{"formula": "Ag9In2Sr3", "sg": "Immm", "xc": "r2SCAN", "PDOS(E_F) of strontium 4d orbitals per eV per atom of Sr": 0.52, "PDOS(E_F) of silver 4d orbitals per eV per atom of Ag": 0.040, "PDOS(E_F) of indium 5s orbitals per eV per atom of In": 0.072, "PDOS(E_F) of indium 5p orbitals per eV per atom of In": 0.98}
{"formula": "AuPtRhZr", "sg": "Pmmm", "xc": "r2SCAN", "PDOS(E_F) of zirconium 4d orbitals per eV per atom of Zr": 0.17, "PDOS(E_F) of rhodium 4d orbitals per eV per atom of Rh": 0.045, "PDOS(E_F) of platinum 5d orbitals per eV per atom of Pt": 0.026, "PDOS(E_F) of gold 5d orbitals per eV per atom of Au": 0.018}
{"formula": "F12KPd3Rb4", "sg": "Im-3m", "xc": "r2SCAN", "PDOS(E_F) of palladium 4d orbitals per eV per atom of Pd": 1.35, "PDOS(E_F) of fluorine 2p orbitals per eV per atom of F": 0.18}
{"formula": "GeLa2S5", "sg": "Pbam", "xc": "r2SCAN", "PDOS(E_F) of lanthanum 5d orbitals per eV per atom of La": 0.003, "PDOS(E_F) of lanthanum 4f orbitals per eV per atom of La": 0.005, "PDOS(E_F) of germanium 4s orbitals per eV per atom of Ge": 0.013, "PDOS(E_F) of germanium 4p orbitals per eV per atom of Ge": 0.010, "PDOS(E_F) of sulfur 3p orbitals per eV per atom of S": 0.059}
{"formula": "In3Mg3PtRh2", "sg": "P-62m", "xc": "r2SCAN", "PDOS(E_F) of rhodium 4d orbitals per eV per atom of Rh": 0.58, "PDOS(E_F) of platinum 5d orbitals per eV per atom of Pt": 0.16, "PDOS(E_F) of indium 5s orbitals per eV per atom of In": 0.082, "PDOS(E_F) of indium 5p orbitals per eV per atom of In": 0.47}
{"formula": "TbPdIn", "sg": "P-62m", "xc": "r2SCAN", "PDOS(E_F) of terbium 5d orbitals per eV per atom of Tb": 1.13, "PDOS(E_F) of palladium 4d orbitals per eV per atom of Pd": 0.20, "PDOS(E_F) of indium 5s orbitals per eV per atom of In": 0.031, "PDOS(E_F) of indium 5p orbitals per eV per atom of In": 0.88}
{"formula": "BCo2RuZr", "sg": "P4/mmm", "xc": "r2SCAN", "PDOS(E_F) of zirconium 4d orbitals per eV per atom of Zr": 0.068, "PDOS(E_F) of cobalt 3d orbitals per eV per atom of Co": 0.62, "PDOS(E_F) of ruthenium 4d orbitals per eV per atom of Ru": 0.45, "PDOS(E_F) of boron 2p orbitals per eV per atom of B": 0.039}
{"formula": "orthorhombic AlPdTb", "xc": "r2SCAN", "PDOS(E_F) of terbium 5d orbitals per eV per atom of Tb": 0.56, "PDOS(E_F) of palladium 4d orbitals per eV per atom of Pd": 0.12, "PDOS(E_F) of aluminum 3p orbitals per eV per atom of Al": 0.42}
{"formula": "Ba2SbAs2", "sg": "P4/mbm", "xc": "r2SCAN+rVV10", "PDOS(E_F) of barium 5d orbitals per eV per atom of Ba": 0.31, "PDOS(E_F) of antimony 5s orbitals per eV per atom of Sb": 0.041, "PDOS(E_F) of antimony 5p orbitals per eV per atom of Sb": 1.10, "PDOS(E_F) of arsenic 4s orbitals per eV per atom of As": 0.063, "PDOS(E_F) of arsenic 4p orbitals per eV per atom of As": 0.39}
{"formula": "ZrTiCo2Ir2Zn2", "sg": "P-4m2", "xc": "r2SCAN", "PDOS(E_F) of zirconium 4d orbitals per eV per atom of Zr": 0.26, "PDOS(E_F) of titanium 3d orbitals per eV per atom of Ti": 0.41, "PDOS(E_F) of cobalt 3d orbitals per eV per atom of Co": 0.30, "PDOS(E_F) of iridium 5d orbitals per eV per atom of Ir": 0.14, "PDOS(E_F) of zinc 3d orbitals per eV per atom of Zn": 0.010}
{"formula": "LaPtBi", "sg": "P63mc", "xc": "r2SCAN+rVV10", "PDOS(E_F) of lanthanum 5d orbitals per eV per atom of La": 0.21, "PDOS(E_F) of lanthanum 4f orbitals per eV per atom of La": 0.019, "PDOS(E_F) of platinum 5d orbitals per eV per atom of Pt": 0.036, "PDOS(E_F) of bismuth 6s orbitals per eV per atom of Bi": 0.004, "PDOS(E_F) of bismuth 6p orbitals per eV per atom of Bi": 0.029}
{"formula": "As2Co6MgP2", "sg": "Amm2", "xc": "r2SCAN", "PDOS(E_F) of cobalt 3d orbitals per eV per atom of Co": 0.60, "PDOS(E_F) of arsenic 4s orbitals per eV per atom of As": 0.020, "PDOS(E_F) of arsenic 4p orbitals per eV per atom of As": 0.18, "PDOS(E_F) of phosphorus 3p orbitals per eV per atom of P": 0.21}
{"formula": "Sr2Pd4AuSn3", "sg": "P-4m2", "xc": "r2SCAN", "PDOS(E_F) of strontium 4d orbitals per eV per atom of Sr": 0.39, "PDOS(E_F) of palladium 4d orbitals per eV per atom of Pd": 0.26, "PDOS(E_F) of gold 5d orbitals per eV per atom of Au": 0.096, "PDOS(E_F) of tin 5s orbitals per eV per atom of Sn": 0.048, "PDOS(E_F) of tin 5p orbitals per eV per atom of Sn": 0.65}
{"formula": "Zr5Zn3", "sg": "Cmmm", "xc": "r2SCAN", "PDOS(E_F) of zirconium 4d orbitals per eV per atom of Zr": 0.98, "PDOS(E_F) of zinc 3d orbitals per eV per atom of Zn": 0.014}
{"formula": "NP3Sc8Se3", "sg": "R-3m", "xc": "r2SCAN", "PDOS(E_F) of scandium 3d orbitals per eV per atom of Sc": 0.85, "PDOS(E_F) of phosphorus 3p orbitals per eV per atom of P": 0.070, "PDOS(E_F) of nitrogen 2p orbitals per eV per atom of N": 0.021, "PDOS(E_F) of selenium 4p orbitals per eV per atom of Se": 0.075}
{"formula": "PuTe3Tl2", "sg": "C2/m", "xc": "r2SCAN+rVV10", "PDOS(E_F) of thallium 6s orbitals per eV per atom of Tl": 0.16, "PDOS(E_F) of thallium 6p orbitals per eV per atom of Tl": 0.032, "PDOS(E_F) of plutonium 6d orbitals per eV per atom of Pu": 0.17, "PDOS(E_F) of plutonium 5f orbitals per eV per atom of Pu": 2.32, "PDOS(E_F) of tellurium 5s orbitals per eV per atom of Te": 0.004, "PDOS(E_F) of tellurium 5p orbitals per eV per atom of Te": 0.25}
{"formula": "CaInNi4", "sg": "F-43m", "xc": "r2SCAN", "PDOS(E_F) of calcium 3d orbitals per eV per atom of Ca": 0.10, "PDOS(E_F) of nickel 3d orbitals per eV per atom of Ni": 0.71, "PDOS(E_F) of indium 5s orbitals per eV per atom of In": 0.068, "PDOS(E_F) of indium 5p orbitals per eV per atom of In": 0.16}
{"formula": "Au3La3Si2", "sg": "Cmcm", "xc": "r2SCAN", "PDOS(E_F) of lanthanum 5d orbitals per eV per atom of La": 0.66, "PDOS(E_F) of lanthanum 4f orbitals per eV per atom of La": 0.079, "PDOS(E_F) of gold 5d orbitals per eV per atom of Au": 0.061, "PDOS(E_F) of silicon 3p orbitals per eV per atom of Si": 0.34}
{"formula": "Y4AuO7", "sg": "C2/m", "xc": "r2SCAN", "PDOS(E_F) of yttrium 4d orbitals per eV per atom of Y": 0.005, "PDOS(E_F) of gold 5d orbitals per eV per atom of Au": 0.21, "PDOS(E_F) of oxygen 2p orbitals per eV per atom of O": 0.030}
{"formula": "FeTiO4", "sg": "I-4m2", "xc": "r2SCAN+U", "PDOS(E_F) of iron 3d orbitals per eV per atom of Fe": 0.077, "PDOS(E_F) of titanium 3d orbitals per eV per atom of Ti": 0.015, "PDOS(E_F) of oxygen 2p orbitals per eV per atom of O": 0.061}
{"formula": "TiTa3In2C2", "sg": "P3m1", "xc": "r2SCAN", "PDOS(E_F) of titanium 3d orbitals per eV per atom of Ti": 0.64, "PDOS(E_F) of tantalum 5d orbitals per eV per atom of Ta": 0.61, "PDOS(E_F) of indium 5s orbitals per eV per atom of In": 0.007, "PDOS(E_F) of indium 5p orbitals per eV per atom of In": 0.13, "PDOS(E_F) of carbon 2p orbitals per eV per atom of C": 0.056}
{"formula": "Ga6Hf5", "sg": "Cmmm", "xc": "r2SCAN", "PDOS(E_F) of hafnium 5d orbitals per eV per atom of Hf": 0.79, "PDOS(E_F) of gallium 4s orbitals per eV per atom of Ga": 0.006, "PDOS(E_F) of gallium 4p orbitals per eV per atom of Ga": 0.13}
{"formula": "AgIn2", "sg": "Cmmm", "xc": "r2SCAN", "PDOS(E_F) of silver 4d orbitals per eV per atom of Ag": 0.051, "PDOS(E_F) of indium 5s orbitals per eV per atom of In": 0.099, "PDOS(E_F) of indium 5p orbitals per eV per atom of In": 0.35}
{"formula": "HoInMg", "sg": "P-62m", "xc": "r2SCAN", "PDOS(E_F) of holmium 5d orbitals per eV per atom of Ho": 0.25, "PDOS(E_F) of indium 5s orbitals per eV per atom of In": 0.001, "PDOS(E_F) of indium 5p orbitals per eV per atom of In": 0.087}